* MgAu8Al2 (P-1, #2), Al-site Si, 1 of 6 replaced: HSE DOS near EF (about ±0.4 eV) 0.203 states/eV per atom
* tetraberyllium boride (Be4B) (P4/nmm, #129): GGA-PBEsol DOS near EF (about ±0.4 eV) 0.089 states/eV per atom
* Hf3RhCoCuAl3 (P-6, #174), neutral Hf vacancy, 27-atom supercell: GGA-PBEsol DOS near EF (about ±0.4 eV) 0.539 states/eV per atom
* Zr3CoSi3 (C2/m, #12), Zr-site Ta (7-fold site), 1 of 18 replaced: HSE DOS near EF (about ±0.4 eV) 0.374 states/eV per atom
* Zr3Ag3S8 (R-3m, #166), Zr-site Hf, 1 of 6 replaced: r²SCAN+SOC (remark: doubtful: the cells may differ in a second way, such as a distortion that only some of them made, so their differences needn't come from the stated change) DOS near EF (about ±0.4 eV) 0.253 states/eV per atom
* Ti6Rh7Al16 (Fm-3m), Zr substituting for Ti, 1 in 6: GGA-PBEsol DOS near EF (about ±0.4 eV) 0.550 states/eV per atom
* Ti2Ru3IrAl2 (P4/mmm, #123), neutral Ti on the Ru site (next to 8 Ti), 32-atom supercell: HSE DOS near EF (about ±0.4 eV) 0.333 states/eV per atom
* Ti2Pt9Pd (P4/mmm, #123), Pt-site Cu (site 3 of 4), 1 of 18 replaced: HSE DOS near EF (about ±0.4 eV) 0.501 states/eV per atom
* K3Ag2F7 (Ccce), neutral K vacancy (9-fold site), 24-atom cell: HSE DOS near EF (about ±0.4 eV) 0.156 states/eV per atom
* Sr3V2O5H2 (Immm, #71), O-site N (site 1 of 3), with 5% nitrogen: r²SCAN+D3(BJ) (remark: not the ground state) DOS near EF (about ±0.4 eV) 0.163 states/eV per atom, spin polarization ratio near the Fermi energy 98.85 %, total spin moment ms of the cell 15 Bohr magnetons, largest local magnetic moment (spin contribution) 1.459 Bohr magnetons
* NbMoO4 (I-4m2, #119), neutral O vacancy (next to 2 Mo and 1 Nb), 30-atom supercell: GGA-PBEsol DOS near EF (about ±0.4 eV) 0.346 states/eV per atom
* BaCuCrAs2 (I-4m2, #119), neutral Cr on the Cu site, 25-atom supercell: r²SCAN DOS near EF (about ±0.4 eV) 0.397 states/eV per atom, spin polarization ratio near the Fermi energy 96.82 %, total spin moment ms of the cell 20 Bohr magnetons, largest local magnetic moment (spin contribution) 3.376 Bohr magnetons
* Hf3In (P63/mmc, #194): HSE DOS near EF (about ±0.4 eV) 0.547 states/eV per atom
* SrPt4Ge12 (Im-3), Al substituting for Ge, 1 in 24: r²SCAN DOS near EF (about ±0.4 eV) 0.465 states/eV per atom
* PdCu3 (P63/mmc, #194), neutral Cu vacancy, 24-atom supercell: HSE (remark: doubtful) DOS near EF (about ±0.4 eV) 0.250 states/eV per atom
* LaIrRhO6 (P312, #149): optB88-vdW (remark: not the ground state) DOS near EF (about ±0.4 eV) 0.696 states/eV per atom, spin polarization ratio near the Fermi energy -7.68 %, largest local magnetic moment (spin contribution) 0.800 Bohr magnetons
* Sr5Zn6 (C2/m, #12), Zn-site Ga (site 3 of 3), 1 of 18 replaced: N12 DOS near EF (about ±0.4 eV) 0.818 states/eV per atom
* C14 Laves phase ScTc2 (P63/mmc, #194): HSE12 DOS near EF (about ±0.4 eV) 0.610 states/eV per atom
* LaMn2SiN (Cmcm, #63): GGA-PBEsol (remark: not the ground state) DOS near EF (about ±0.4 eV) 0.740 states/eV per atom, spin polarization ratio near the Fermi energy -14.48 %, largest local magnetic moment (spin contribution) 1.161 Bohr magnetons
* cubic Laves phase lanthanum dialuminide: vdW-DF3-opt1 DOS near EF (about ±0.4 eV) 0.614 states/eV per atom
* Y3Co (Pnma, #62): r²SCAN DOS near EF (about ±0.4 eV) 1.069 states/eV per atom
* HfTa3Si2 (Fmm2, #42): r²SCAN+SOC DOS near EF (about ±0.4 eV) 0.509 states/eV per atom
* Cr3Ni12Zn (P4/mmm): GGA-PBEsol DOS near EF (about ±0.4 eV) 1.194 states/eV per atom, spin polarization ratio near the Fermi energy 51.50 %, GH 109.9 GPa, aggregate Young's modulus Y (VRH) 283.3 GPa, elastic stiffness c11 313.8 GPa, elastic stiffness c12 179.4 GPa
* Mo20B11C (C222): r²SCAN DOS near EF (about ±0.4 eV) 0.505 states/eV per atom
* Gd3SbO3 (C2/m, #12), Gd-site Ba (site 2 of 3), with 16.7% barium: GGA-PBEsol (remark: not the ground state) DOS near EF (about ±0.4 eV) 0.124 states/eV per atom, spin polarization ratio near the Fermi energy 2.76 %, total spin moment ms of the cell 34.9 Bohr magnetons, largest local magnetic moment (spin contribution) 6.832 Bohr magnetons
* Fe2CoGa (P4/mmm), neutral Fe vacancy, 32-atom cell: r²SCAN DOS near EF (about ±0.4 eV) 0.526 states/eV per atom, spin polarization ratio near the Fermi energy -32.71 %, total spin moment ms of the cell 51.75 Bohr magnetons, largest local magnetic moment (spin contribution) 2.841 Bohr magnetons
* InAu2Bi (Pm), neutral Bi vacancy, 24-atom cell: r²SCAN DOS near EF (about ±0.4 eV) 0.382 states/eV per atom
* BaLaSb (I4/mmm, #139), Sb-site Sn, 1 of 10 replaced: r²SCAN+SOC DOS near EF (about ±0.4 eV) 0.999 states/eV per atom
* In4NP2As (Pmm2, #25), P-site Ge, 1 of 8 replaced: r²SCAN+SOC DOS near EF (about ±0.4 eV) 0.167 states/eV per atom
* Y5Ge3 (P63/mcm): v2-sregTM DOS near EF (about ±0.4 eV) 0.598 states/eV per atom
* Ce2TeSeCl2 (P4mm, #99): GAM DOS near EF (about ±0.4 eV) 2.295 states/eV per atom, spin polarization ratio near the Fermi energy 98.40 %, largest local magnetic moment (spin contribution) 1.108 Bohr magnetons
* Y6AsS5 (C2/m, #12): r²SCAN+SOC DOS near EF (about ±0.4 eV) 0.397 states/eV per atom